First-principles data

Task: estimate the EAM (force field) result for a CoPt2Ni3(11-20) slab (No. 156) (6.6 Å thick film).
Answer: surface energy per unit area 2.41 J m-2

Task: estimate the TM result for C substituting for Ge (site 5 of 5) in Sn3Ge5Si4 (Cm) (1 in 15) (remark: doubtful: it includes the strain energy of another functional's geometry).
Answer: ΔE_sub 1.71 eV

Q: What does GGA-PBEsol give for a nitrogen-on-oxygen substitution (N_O) (site 2 of 2) in SnO (No. 19) (1 out of 16)?
A: The cell parameter a is 5.014 Å, the cell length b is 5.132 Å, the c is 11.96 Å, the average distance from the dopant site to its 3 nearest neighbors is 2.076 Å and the relative variation of the volume per atom is 1.002 %.

Task: estimate the PET-OMat-S+D3(BJ) (machine-learned potential) result for ordered In0.8Ga0.2P0.2Sb0.8 (No. 8) (remark: without LO-TO splitting).
Answer: highest-frequency Γ mode without LO–TO splitting 294 1/cm

Task: estimate the AM05 result for a neutral polonium-site vacancy (V_Po) (5-fold site) in CaLu2Po4 (No. 10) (pure-element reservoirs, 28-atom supercell) (remark: doubtful: it includes the strain energy of another functional's geometry).
Answer: defect formation energy 3.47 eV

Q: What does PET-MAD-S 1.6 (machine-learned potential) give for the (110) surface of Ca2MgWN4 (Pmn21) (9.5 Å film)?
A: The surface energy per unit area is 0.86 J m-2.

Task: estimate the GGA-PBEsol result for a L12 TiIr3(111) slab (No. 221) (8.9 Å thick film).
Answer: calculated band gap E_g 0.00 eV

Task: estimate the r²SCAN+rVV10 result for a gallium-on-boron substitution (Ga_B) (site 3 of 4) in FeCo2NiB4 (No. 6) (1 out of 16).
Answer: DOS within ~0.4 eV of E_F 0.372 states/eV per atom

Task: estimate the vdW-DF2 result for a two-dimensional crystal of MoReS3Te (No. 6) (layer count 2) (remark: doubtful: the cells may differ in a second way, such as a distortion that only some of them made, so their differences needn't come from the stated change).
Answer: DOS within ~0.2 eV of E_F 0.618 states/eV per atom

Task: estimate the r2SCAN meta-GGA result for a copper-on-nickel substitution (Cu_Ni) in IrRhNi2Al4 (No. 123) (1 out of 8).
Answer: ΔE_sub 0.79 eV

Task: estimate the GGA-PBEsol result for AgCuIn2Se2Te2 (No. 5).
Answer: enthalpy of formation -0.29 eV/atom

Task: estimate the r²SCAN+SOC result for a molybdenum-on-titanium substitution (Mo_Ti) in TiV5Pd2 (No. 115) (1 out of 4).
Answer: ΔE_sub 0.73 eV